DFT results

| Formula | Symmetry | Functional | Remark | Result |
|---|---|---|---|---|
| CaS2O6 | R3 | rVV10 | - | elastic constant C33 20.72 GPa; elastic constant C44 1.93 GPa; Poisson's ratio (Hill average) 0.302 |
| Al2B2AsP3 | Pm | PBE0 | doubtful: it includes the strain energy of another functional's geometry | energy of mixing from AlBP2 and AlBAs2 in the Pmn21 structure -15.88 meV/atom |